tetragonal AuTa2Zr2 in I4/mmm, No. 139 / TM / average DOS within approximately ±0.2 eV of the Fermi level 0.991 states/eV per atom
orthorhombic Al3Ru4Ta in Pmmm, No. 47 / SCAN / average DOS within approximately ±0.2 eV of the Fermi level 0.518 states/eV per atom
Mn6InGaC2 in Fm-3m, +2% uniaxial strain along [001] / DFT (PBEsol) / average DOS within approximately ±0.2 eV of the Fermi level 0.819 states/eV per atom / spin polarisation in the vicinity of the Fermi level -39.75 % / largest single-site spin moment (m_max) 1.353 Bohr magnetons / strain energy 5.365 meV/atom / applied uniaxial stress (σ > 0 for tension) 7.496 GPa
W4Al3 in I4/mmm / MS0 / average DOS within approximately ±0.2 eV of the Fermi level 0.499 states/eV per atom
tetragonal Cu2Be in I4/mmm, No. 139 / r2SCAN meta-GGA / average DOS within approximately ±0.2 eV of the Fermi level 0.249 states/eV per atom / isotropically averaged Drude plasma energy 8.713 eV / free-carrier plasma energy in the ab plane 9.105 eV / Drude plasma frequency for light polarized along c 7.870 eV / orientationally averaged ρλ figure of merit 7.196 10⁻¹⁶ Ω m² / basal-plane resistivity scaling figure of merit (ρ_0λ) 6.575 10⁻¹⁶ Ω m²
tetragonal Ru3WTi4 in P4/mmm, No. 123 / DFT-LDA / average DOS within approximately ±0.2 eV of the Fermi level 0.560 states/eV per atom
MgYAg2 in Fm-3m / LAK / average DOS within approximately ±0.2 eV of the Fermi level 0.689 states/eV per atom / average v_F 5.241 10⁵ m/s
monoclinic SnHfSe4 in C2/m, No. 12, using the HfSnS4 cell parameters / r2SCAN meta-GGA / average DOS within approximately ±0.2 eV of the Fermi level 0.145 states/eV per atom
tetragonal CrMo2Ti in P4/mmm, No. 123 / MS0 / average DOS within approximately ±0.2 eV of the Fermi level 0.770 states/eV per atom / average v_F 5.145 10⁵ m/s
orthorhombic W2Zr2C3 in Imm2, No. 44 / vdW-DF2 / average DOS within approximately ±0.2 eV of the Fermi level 0.460 states/eV per atom
antiperovskite La3InO in Pm-3m, +2.25% uniaxial strain along [110], other dimensions held / r2SCAN meta-GGA / average DOS within approximately ±0.2 eV of the Fermi level 0.607 states/eV per atom / strain energy 4.944 meV/atom / applied uniaxial stress (σ > 0 for tension) 2.566 GPa
B2 CuPd in Pm-3m, No. 221 / DFT (PBEsol) / average DOS within approximately ±0.2 eV of the Fermi level 1.032 states/eV per atom / average v_F 2.927 10⁵ m/s
CaCrMnP2 in I-4m2, +3% biaxial strain in the (100) plane / r2SCAN meta-GGA / average DOS within approximately ±0.2 eV of the Fermi level 0.511 states/eV per atom / spin polarisation in the vicinity of the Fermi level -24.62 % / largest single-site spin moment (m_max) 2.714 Bohr magnetons
tetragonal EuB2 in I4/mmm, No. 139 / HSE12s (remark: not the ground state) / average DOS within approximately ±0.2 eV of the Fermi level 0.254 states/eV per atom / spin polarisation in the vicinity of the Fermi level -29.03 % / largest single-site spin moment (m_max) 6.138 Bohr magnetons
orthorhombic molybdenum in Fddd, No. 70 / r2SCAN meta-GGA / average DOS within approximately ±0.2 eV of the Fermi level 0.691 states/eV per atom / average v_F 5.209 10⁵ m/s
tetragonal HgHf5 in P4/mmm, No. 123 / HISS / average DOS within approximately ±0.2 eV of the Fermi level 0.859 states/eV per atom
LaAg in Pm-3m, on the lattice of LaIn / BEEF-vdW / average DOS within approximately ±0.2 eV of the Fermi level 1.248 states/eV per atom / average v_F 3.700 10⁵ m/s / isotropically averaged Drude plasma energy 4.127 eV / orientationally averaged ρλ figure of merit 14.15 10⁻¹⁶ Ω m²
cubic cadmium(II) oxide in Pm-3m, No. 221 / revTPSS / average DOS within approximately ±0.2 eV of the Fermi level 0.313 states/eV per atom / average v_F 1.532 10⁵ m/s / energy relative to zinc blende 193.3 meV/atom
tetragonal Ti2Ge in P4/nmm, No. 129 / vdW-DF2 / average DOS within approximately ±0.2 eV of the Fermi level 1.013 states/eV per atom / total-energy difference E − E_P-62m 12.04 meV/atom
tetragonal europium digermanide in I4/mmm, No. 139 / HSE12s / average DOS within approximately ±0.2 eV of the Fermi level 0.428 states/eV per atom / spin polarisation in the vicinity of the Fermi level -4.86 % / largest single-site spin moment (m_max) 6.965 Bohr magnetons
Rh3Ni2 in C2/m / r2SCAN meta-GGA / average DOS within approximately ±0.2 eV of the Fermi level 1.525 states/eV per atom
trigonal Lu3Sb2S in P-3m1, No. 164 / HISS / average DOS within approximately ±0.2 eV of the Fermi level 0.229 states/eV per atom
rock-salt ZrC in Fm-3m, +2% uniaxial strain along [111] / r2SCAN meta-GGA / average DOS within approximately ±0.2 eV of the Fermi level 0.134 states/eV per atom / strain energy 6.548 meV/atom / applied uniaxial stress (σ > 0 for tension) 8.057 GPa
Fe2AlSi in P4/mmm, -3.6% biaxial strain in the (100) plane / DFT (PBEsol) / average DOS within approximately ±0.2 eV of the Fermi level 0.782 states/eV per atom / average v_F 2.974 10⁵ m/s / strain energy 36.97 meV/atom / average in-plane stress (tensile positive) -16.08 GPa